WMoSn in I4/mmm (+0.5% biaxial strain in the (001) plane) was studied in vdW-DF3-opt2, where its density of states within about 0.2 eV of the Fermi energy equals 0.358 states/eV per atom.
BaCaZn2Sn2 in P-3m1 was studied in PBEsol, where its density of states within about 0.2 eV of the Fermi energy equals 0.215 states/eV per atom, its polycrystalline shear modulus in the Voigt-Reuss-Hill approximation equals 30.33 GPa, its isotropic Young's modulus in the Voigt–Reuss–Hill (VRH) scheme equals 73.69 GPa, its elastic stiffness constant C11 equals 106.2 GPa, its elastic stiffness constant C12 equals 23.17 GPa and its elastic stiffness constant C13 equals 29.01 GPa.
Within MS-PBEl, WNi4 in I4/m (+2.4% uniaxial strain along [110]) is found to have a density of states within about 0.2 eV of the Fermi energy of 0.896 states/eV per atom.
Hf3TiN in Pm-3m was studied in PBEsol, where its density of states within about 0.2 eV of the Fermi energy equals 0.953 states/eV per atom, its polycrystalline shear modulus in the Voigt-Reuss-Hill approximation equals 94.73 GPa, its isotropic Young's modulus in the Voigt–Reuss–Hill (VRH) scheme equals 237.6 GPa, its elastic stiffness constant C11 equals 278.9 GPa, its elastic stiffness constant C12 equals 101.8 GPa and its elastic stiffness constant C44 equals 99.11 GPa.
Within PBEsol, Pb3GeSi6 in R3m is found to have a density of states within about 0.2 eV of the Fermi energy of 0.146 states/eV per atom.
Within MS0, Nb3Mo2Ru in P4/mmm is found to have a density of states within about 0.2 eV of the Fermi energy of 0.649 states/eV per atom.
RuSn2 in I4/mcm (-2% biaxial strain in the (110) plane) was studied in PBEsol, where its density of states within about 0.2 eV of the Fermi energy equals 0.691 states/eV per atom, its E_strain equals 13.40 meV/atom and its half-trace of the in-plane stress tensor (compression negative) equals -5.727 GPa.
Within LDA, TaNb3Ni2 in Amm2 is found to have a density of states within about 0.2 eV of the Fermi energy of 0.840 states/eV per atom.
V2MoCr in F-43m (-1.5% biaxial strain in the (001) plane) was studied in r²SCAN, where its density of states within about 0.2 eV of the Fermi energy equals 0.859 states/eV per atom, its average electron speed at the Fermi level equals 4.996 10⁵ m/s, its E_strain equals 7.335 meV/atom and its half-trace of the in-plane stress tensor (compression negative) equals -6.413 GPa.
Within PBEsol, Cu2STe in P-4m2 (+1.6% biaxial strain in the (100) plane) is found to have a density of states within about 0.2 eV of the Fermi energy of 0.625 states/eV per atom, an average electron speed at the Fermi level of 4.700 10⁵ m/s, a Drude ħω_p (rms average over x, y and z) of 4.784 eV, a (ρλ)_avg over directions of 12.43 10⁻¹⁶ Ω m², an E_strain of 2.856 meV/atom and a half-trace of the in-plane stress tensor (compression negative) of 1.252 GPa.
Within r2SCAN+rVV10, Ta2BeCo3 in R-3m is found to have a density of states within about 0.2 eV of the Fermi energy of 0.854 states/eV per atom.
Within r2SCAN+SOC, LaPdSi in I41md (+0.75% uniaxial strain along [110]) is found to have a density of states within about 0.2 eV of the Fermi energy of 0.574 states/eV per atom, an E_strain of 0.323 meV/atom and an axial stress under uniaxial loading (tensile positive) of 0.642 GPa.
Within HISS, WTaC2 in Pmm2 is found to have a density of states within about 0.2 eV of the Fermi energy of 0.483 states/eV per atom and an average electron speed at the Fermi level of 4.350 10⁵ m/s.
Cu2In2Sn in P-3m1 was studied in r²SCAN, where its density of states within about 0.2 eV of the Fermi energy equals 0.311 states/eV per atom, its Drude ħω_p (rms average over x, y and z) equals 7.543 eV, its ħω_p,ab equals 7.338 eV, its intraband plasma energy for polarisation parallel to the c axis equals 7.936 eV, its (ρλ)_avg over directions equals 10.29 10⁻¹⁶ Ω m² and its ρ_0λ within the basal plane equals 10.93 10⁻¹⁶ Ω m².
CsBiN in C2/m (+2% biaxial strain in the (010) plane, other dimensions held) was studied in AM05, where its density of states within about 0.2 eV of the Fermi energy equals 0.634 states/eV per atom.
Rh3Al in Pm-3m (on the lattice of Rh3Ga) was studied in LDA (VWN), where its density of states within about 0.2 eV of the Fermi energy equals 0.969 states/eV per atom and its average electron speed at the Fermi level equals 3.246 10⁵ m/s.
ScAuZnAl in F-43m was studied in PBEsol, where its density of states within about 0.2 eV of the Fermi energy equals 0.296 states/eV per atom, its average electron speed at the Fermi level equals 8.037 10⁵ m/s, its polycrystalline shear modulus in the Voigt-Reuss-Hill approximation equals 35.28 GPa, its isotropic Young's modulus in the Voigt–Reuss–Hill (VRH) scheme equals 95.86 GPa, its elastic stiffness constant C11 equals 134.8 GPa and its elastic stiffness constant C12 equals 102.2 GPa.
Nb3TiC2N2 in Pmm2 (on the lattice of Nb3VC2N2) was studied in HSE06, where its density of states within about 0.2 eV of the Fermi energy equals 0.305 states/eV per atom.
Mg2Ga in P4/nmm was studied in LDA, where its density of states within about 0.2 eV of the Fermi energy equals 0.351 states/eV per atom.
Within AM05, LuAu2AgGa2 in P-3m1 is found to have a density of states within about 0.2 eV of the Fermi energy of 0.392 states/eV per atom.
Y2NiZnSi2 in Pmm2 (at 5 GPa) was studied in HSE06, where its density of states within about 0.2 eV of the Fermi energy equals 0.411 states/eV per atom.
A15 Nb3Si in Pm-3n (+2% biaxial strain in the (001) plane) was studied in r²SCAN, where its density of states within about 0.2 eV of the Fermi energy equals 1.229 states/eV per atom, its E_strain equals 12.41 meV/atom and its half-trace of the in-plane stress tensor (compression negative) equals 6.188 GPa.
CaPtPb2O6 in Cmmm (at 2.5 GPa) was studied in PBEsol (remark: doubtful), where its density of states within about 0.2 eV of the Fermi energy equals 0.272 states/eV per atom.
Gd2In in P63/mmc was studied in PBEsol+SOC, where its density of states within about 0.2 eV of the Fermi energy equals 1.253 states/eV per atom, its maximum spin magnetic moment on a single atom equals 6.967 μB and its largest single-atom μ_orb (magnitude) equals 0.054 μB.